With GGA-PBEsol, we obtain for Rb4SnGe3Sb2Bi2 in Cm a bulk modulus B of 25 GPa. Calculations on BaLaSn2O6 in Fm-3m with GGA-PBEsol yield a frequency of the lowest Γ-point optical mode (negative values denote imaginary frequencies) of -213.6 cm^-1. With N12-SX, we obtain for As4S3O in P1 (+3% biaxial strain in the (001) plane, other dimensions held) a calculated Eg^dir of 1.122 eV. Calculations on RhCa3Sr in No. 221 with BEEF-vdW yield a bulk modulus B of 25 GPa. Calculations on NiIn2 in Fm-3m (on the lattice of PdIn2) with GGA-PBEsol yield a calculated band-gap energy of 0.00 eV. Calculations on Cd3MgSe3S in No. 160 with GGA-PBEsol yield a hole eff. mass (directional harmonic avg.) of 0.277 m_e, a Γ-point frequency of the computational cell's topmost phonon branch of 318.2 cm^-1, a ΔH_mix relative to MgCd3S4 (P-43m) and MgCd3Se4 (P-43m) of 4.188 meV atom⁻¹, a Voigt–Reuss–Hill shear modulus of 15.67 GPa, an aggregate Young's modulus Y (VRH) of 42.77 GPa and a νH of 0.365. With LAK, we obtain for Rh2Ru4MoW in No. 38 (remark: doubtful: it includes the strain energy of another functional's geometry) a ΔHf of -0.12 eV atom⁻¹. With r²SCAN+rVV10, we obtain for Pt3SnGe2 in No. 191 (lattice fixed to that of SnCo3Ge2) a DOS within ~0.2 eV of EF of 0.471 states/eV per atom.